formula & case & theory & remark & energy relative to AbA BccB stacking [meV per unit cell] & van der Waals gap (distance between facing atomic planes) [Å] & potential step ΔV (upper minus lower vacuum) [mV] \\
\hline
a parallel bilayer of GaSe-type AlS on H-MoTe2 with its upper layer shifted 1/6 of the cell's long diagonal from AbA AbbA stacking & sites lettered from the bottom, anions in capitals, strained to a common lattice, AbA BccB is at 1/3 & r2SCAN+rVV10 & not checked against measurements & 40.76 & 3.788 & 55.1 \\